germanium ditelluride in P-3m1, No. 164 was studied in HSE06 hybrid DFT, where its electronic DOS in a window of about ±0.4 eV centered on the Fermi energy equals 0.519 states/eV per atom.
Within HSE06 hybrid DFT, iron pernitride in Pnnm, No. 58 is found to have an electronic DOS in a window of about ±0.4 eV centered on the Fermi energy of 0.177 states/eV per atom and a largest single-site spin moment (m_max) of 0.004 Bohr magnetons.